First-principles data

formula & system & functional & remark & result \\
\hline
O vacancy in amorphous In–Ga–Zn–O with a cation ratio In:Ga:Zn of 1:1:4 & 156-atom sample no. 5, Fermi level at the conduction band minimum, against ½O2 & HISS & a learned potential made the glass; not checked against measurements; the highest saddle's energy is only estimated; corrected for the glass's own relaxation & lowest formation energy plus long-range migration barrier (charge +2) 4.67 eV \\
reaction Cu(CH3N(CH3)CH2CH(CH2)O)(dmap)* → Cu(dmap)* + CH3N(CH3)CH2CH(CH2)O* on Al-terminated θ-CuAl2(001) & dmap: 1-dimethylamino-2-propoxide & r2SCAN+rVV10//rev-vdW-DF2 & this method puts whole depositions too far uphill; a bond is so stretched that an adsorbate may be little more than its pieces; the surface itself rearranges & reaction energy (each species adsorbed separately) -1.51 eV \\
gaseous Ni(CO)⁻ & doublet, anion of: carbonylnickel & ωB97X-D3(BJ) & - & harmonic wavenumber (mode 1 of 4 in ascending order) 299 cm-1; harmonic wavenumber (mode 2 of 4 in ascending order) 302 cm-1; harmonic wavenumber (mode 3 of 4 in ascending order) 597 cm-1; harmonic wavenumber (mode 4 of 4 in ascending order) 1984 cm-1 \\
the gas-phase abstraction Ru(CH2CHCHCH2)(PhEt) + CH3 → Ru(cyclo[C(CHCH3)CHCHCHCHCH])(CH2CHCHCH2) + CH4 & PhEt: ethylbenzene & PBE0-D3(BJ)//ωB97X-D3(BJ) & the same calculation in ωB97M-V missed its lab check on transition metals' reaction enthalpies & reaction enthalpy at 298 K -68.5 kJ/mol \\
AlN(0001) with a mixed 3:1 NH$_2$:NH$_3$ termination, one group on every top Al atom & reaction MoCl5 → MoCl4(NH)* + Cl* (in which its Mo-Cl bond parts, with what it took from the surface in brackets), 1.00 nm² cell, gas at 10 Pa & transition-state theory on rev-vdW-DF2//r2SCAN+rVV10 & this method missed its lab check on sticking probabilities; includes a surface proton's move; other bonds change too; the polar slab has an unscreened field; with estimated vibrations & log10 of the rate constant of the reaction from the adsorbed state in s⁻¹ (250 °C) 0.2 \\
the aqueous cleavage of the Si-N bond of Si(OH)3-NHSiF3 (a cluster model of silicon nitride) by H3PO4 & 3 further explicit waters, etchant at 1 mol/L, associative path & PBE0-D3(BJ)/SMD//B3LYP-D4 & this method missed its lab check & Gibbs energy of the reactant complex relative to the separated reactants (25 °C) 11.9 kJ/mol; Gibbs energy of the first transition state relative to the separated reactants (Si-O forms, 25 °C) 40.7 kJ/mol; Gibbs energy of the first intermediate relative to the separated reactants (adduct, 25 °C) 31.1 kJ/mol; Gibbs energy of the second transition state relative to the separated reactants (H transfer, 25 °C) 46.1 kJ/mol; Gibbs energy of the second intermediate relative to the separated reactants (adduct, 25 °C) 35.1 kJ/mol; Gibbs energy of the third transition state relative to the separated reactants (H transfer, 25 °C) 61.7 kJ/mol \\
a layer of atomic O on the Ni-terminated δ-Ni2Si(100) surface & axes b < a < c, 9.6 O atoms/nm² & r2SCAN+rVV10 on rescaled rev-vdW-DF2 geometries & the same calculation in rev-vdW-DF2 missed its lab check on pure metals; the clean slab may be magnetic; metastable, as a structure with another adatom moved lies lower & mean adsorption energy per O atom (O taken from gaseous H2O minus H2, negative if exothermic) 0.07 eV \\
bond-breaking step that turns adsorbed SiHCH2CHCH2 into adsorbed SiCH2CHCH2 plus hydrogen adatom on Ni/Si-terminated NiSi(111) & - & r2SCAN+rVV10//rev-vdW-DF2 & not checked against measurements; the surface itself rearranges; a pose that displaces a surface atom is lower & reaction energy (each species adsorbed separately) -0.41 eV \\